Computed values

AgCuSn2 (P-3m1) | PBE | cell volume per atom 21.6 Å³ per atom